| Compound | Space group | Functional | Remark | Result |
|---|---|---|---|---|
| Ba$_{5}$Sb$_{2}$OTe | P4/mmm | SevenNet-0 (machine-learned potential) | - | formation energy -1.60 eV per atom |
| AlCo$_{2}$Si$_{3}$ | Pn-3m | PET-OMAD-S (machine-learned potential) | - | volume 12.9 Å³ per atom |
| RbNaTe | P4/nmm | TASK | - | electron effective mass 0.31 electron masses |
| MgHgTe2 | P-4m2 | DFT-HSE06 | - | calculated smallest direct gap 1.363 eV |
| scheelite-type YAsO$_{4}$ | - | DFT (LDA) | - | electron effective mass 0.50 electron masses |
| CsRbPtH2 | R3m | SevenNet-l3i5 (machine-learned potential) | doubtful: it relaxed to a cell whose proportions differ from the given one's by over 8% | lowest optical phonon at the zone centre (negative if imaginary) 51.45 cm⁻¹ |
| W2IrNi | Pmm2 | DFT-PBEsol | - | density of states within about 0.2 eV of the Fermi level 0.639 states/eV per atom; mean Fermi velocity 4.328 10⁵ m/s |
| BiIn$_{2}$Sb$_{3}$Te$_{2}$ | P1 | DFT-HSE06 | doubtful: it includes the strain energy of another functional's geometry | formation energy -0.12 eV per atom |